compound	space group	method	magnetization M [μB/atom]
CeHg2In3Br6	C2/m	r2SCAN+U	0.08
Y₆Rh₂S	P2₁/c, no. 14	DFT (r2SCAN)	0.12
MgMn₅Ti(PO₄)₆	P1, no. 1	r2SCAN+U	0.14
VSe2O6	P4cc	r2SCAN+U	0.06
Ag₂PtF₈	C2/m, no. 12	DFT (r2SCAN)	0.00
Zr₆FeGe₂	P6̄2m, no. 189	DFT (r2SCAN)	0.32
SrCuF₄	I4₁/a, no. 88	r2SCAN+U	0.00
Mn₂Ni₅Ga	I4/mmm, no. 139	DFT (r2SCAN)	0.00
Bi₃IrO₇	P1̄, no. 2	DFT (r2SCAN)	0.00
U₂N₂Po	I4/mmm, no. 139	DFT (r2SCAN)	0.80
YCrSb3	Pbcm	DFT (r2SCAN)	0.00
Rb₂PbPuBr₈	P2/m, no. 10	r2SCAN+rVV10	0.33
Yb₂MnH₆	Fm3̄m, no. 225	DFT (r2SCAN)	0.11
Li₆FeF₈	Immm, no. 71	r2SCAN+U	0.00
Rb₂YUTe₄	P2/m, no. 10	r2SCAN+rVV10	0.00
PuV3O9	C2/c	r2SCAN+U	0.38